Calculated properties

| Crystal | Space group | Case | Method | Remark | Result |
|---|---|---|---|---|---|
| (100)-oriented tetragonal Gd2CoAl4Ge2 surface | I4/mmm, tetragonal | thickness t = 8.2 Å | PBEsol | - | density of states within about 0.2 eV of the Fermi energy 0.661 states/eV per atom; spin polarization ratio near the Fermi energy -12.23 %; highest spin magnetic moment among all atomic sites 7.053 μ_B |
| orthorhombic Y3C | Immm, orthorhombic | - | PBEsol | doubtful: it relaxed to a cell whose proportions differ from the given one's by over 8% | atomic volume 24.6 Å³ per atom |
| (11-20)-oriented rhombohedral HfTa2MoC3 surface | R3m, rhombohedral | thickness t = 7.8 Å | PBEsol | - | surface formation energy 3.55 J m-2 |
| Co4PdNi | P3m1 | (11-20) surface, 6.3 Å film | PBEsol | - | vacuum work function 4.64 eV |